Task: estimate the one-shot HSE06 on r2SCAN+rVV10 orbitals and geometries result for a substrate-free HfO2 film 4 cation layers thick, cut parallel to the (111) plane of the cubic Fm-3m crystal (clean surface, symmetry-constrained) (remark: this method missed its lab check; keeps its phase only while its symmetry is held; the k-mesh can miss a band edge).
Answer: mean bulk-based ionization potential (IP) of the top and bottom surfaces 7.87 eV

Task: estimate the r2SCAN ΔSCF result for the vacancy–H complex (V_O–H_i) in anatase (titanium dioxide) (charge +1, atom: Ti with 5 O at 1.84 to 1.98 Å and 1 H at 2.03 Å, 2.0 Å from the defect) (remark: such values missed their lab check, which had only other elements; the H fills the vacancy).
Answer: EB(Ti 2p) − EB(Ti 2p, perfect crystal) -0.15 eV, initial-state Ti 2p binding-energy shift with respect to the pristine crystal -0.10 eV and final-state term of the Ti 2p CLS (referenced to the defect-free bulk) -0.05 eV

Task: estimate the r²SCAN result for an O atom (bonded to 1 In and 3 Ga; 2.67 Å from the defect) at an O vacancy holding one H (charge -1; as H on metal; the missing O was bonded to 1 In and 2 Ga; nearest metals Ga at 1.9 Å, In at 2.0 Å, Ga at 2.4 Å, Ga at 3.4 Å and Ga at 3.6 Å) in amorphous In-Ga-O with In:Ga = 1:5 (remark: such values missed their lab check; a learned potential made the glass; metals trap two of the electrons, and in HSE06 such forms are almost never as stable as charge +1; the sign means little, as η is near 1).
Answer: ¹⁷O quadrupole coupling C_Q (eQV_zz/h) 2.95 MHz and ηQ 0.94

Task: estimate the r²SCAN result for Pd on Mo's site next to a vacancy of Mo in Mo (Im-3m) (in the lowest form on its migration path) (remark: the same calculation in PBEsol missed its lab check).
Answer: defect relaxation volume -6.7 Å³

Task: estimate the LDA result for Pca2₁ Hf0.5Zr0.5O2 with 6.25% Co on cation sites, compensated by vacancies on 3.12% of O sites (zero pressure, single Hf15Zr15Co2O62 SQS realization, lowest switching path found with all atoms free to move independently, 32 f.u.) (remark: not checked against measurements).
Answer: ΔEsw (switching barrier) 22.3 meV per formula unit

Q: What does ωB97M-V/SMD//B3LYP-D4 give for the intermediate in the aqueous cleavage of the Si-Si bond of SiH(SiH3)2-SiH3 (a cluster model of silicon) by F⁻ (3 further explicit waters, etchant at 1 mol/L, direct path with no adduct; at this point: with the bond broken and a new group on the center)?
A: The intrinsic atomic orbital partial charge on the central silicon atom is 0.72 e and the intrinsic atomic orbital (IAO) charge of the departing silicon is -0.28 e.

Q: What does r2SCAN ΔSCF give for a Zn atom (neighbours O at 1.82, 1.89 and 2.06 Å; nearest metal Ga at 2.97 Å; 1.95 Å from the defect) at an O vacancy (charge +2; the missing O was bonded to 1 In, 1 Ga and 2 Zn; nearest metals Zn at 2.0 Å, Ga at 2.1 Å, Zn at 2.1 Å, In at 2.9 Å and Zn at 3.1 Å) in low-density a-InGaZnO4 (ρ = 4.75 g/cm³) (remark: not checked against measurements; a learned potential made the glass; without the cell's charged background, about 0.2 eV higher per unit of positive charge)?
A: The core-electron binding energy shift ΔCEBE of Zn 2p from the Zn mean in the defect-free film is 1.29 eV.

Task: estimate the RPBE on rescaled rev-vdW-DF2 geometries result for one F atom in Al(111) (substitutional site, top surface layer) (F moves off-site on relaxation) (remark: the same calculation in rev-vdW-DF2 missed its lab check on pure metals).
Answer: E_sub (F from HF(g) − ½H2(g), Al to Al(s)) -0.99 eV and energy change on moving the impurity to this site from an equivalent site 4.7 Å below the surface -1.56 eV

Q: What does r²SCAN give for an In atom (neighbours O at 2.06, 2.06, 2.16 and 2.20 Å; H at 2.05 Å; nearest metal Ga at 3.23 Å; 2.05 Å from the defect) at an O vacancy holding two H (charge 0; as two H on metals; the missing O was bonded to 4 In; nearest metals In at 2.2 Å, In at 2.2 Å, In at 2.2 Å, In at 2.3 Å and In at 3.7 Å) in amorphous indium gallium zinc oxide with an atomic ratio of In:Ga:Zn = 4:1:1 (remark: not checked against measurements; a learned potential made the glass; includes a lasting rearrangement of the glass; with the core hole its sign may differ)?
A: The In 1s binding energy shift without final-state effects, relative to the In average in the defect-free film is 0.24 eV and the initial-state ΔBE(In 1s) vs. the same atom without the defect is 0.28 eV.

Q: What does r2SCAN molecular dynamics give for the recoil ejection of Cu from the surface of bare Cu(111) (kick along the outward normal to the Cu atom, which has 9 Cu-Cu bonds to the surface and is outermost, 0.66 nm² cell at 0 K, one trajectory after a recoil of 5.187 eV) (remark: may be off, as the trajectory didn't conserve energy well)?
A: The max. Cu restoring force is 1.86 eV/Å, the upward displacement of the Cu atom at maximum force is 1.81 Å, the θ_exit (from the surface normal, as the Cu comes clear) is 1 deg, the lateral translational energy of Cu upon detachment from the surface is 0.00 eV, the total kinetic energy of the slab atoms at the moment the Cu comes clear is 0.21 eV and the maximum atomic displacement in the slab as the Cu atom clears the surface is 0.15 Å.

Task: estimate the r2SCAN+rVV10 result for a 5-layer stack of MoS2 in AbA CaC AbA BaB AcA stacking (stacking order: bottom → top, anions: uppercase) (remark: not checked against measurements).
Answer: mean on-site electrostatic potential of layer 2 with respect to that of layer 1 (layers labeled from the bottom) 61.9 mV, interlayer electron transfer from layer 1 up to layer 2 -1.82 ×10¹² cm⁻², mean on-site electrostatic potential of layer 3 with respect to that of layer 2 (layers labeled from the bottom) -55.7 mV, interlayer electron transfer from layer 2 up to layer 3 1.80 ×10¹² cm⁻², mean on-site electrostatic potential of layer 4 with respect to that of layer 3 (layers labeled from the bottom) -1.2 mV and interlayer electron transfer from layer 3 up to layer 4 -0.05 ×10¹² cm⁻²

Task: estimate the r2SCAN on HSE06 geometries result for the C–Ge complex (C_N–Ge_Si) in β-silicon nitride (S = 1/2 center of charge 0 and roughly Cs symmetry, on the N site coordinated by 3 Si at 1.73 Å on average).
Answer: spin population summed over all C atoms 0.74 electrons, spin population summed over all Ge atoms 0.01 electrons, spin population summed over all N atoms 0.23 electrons and spin population summed over all Si atoms 0.03 electrons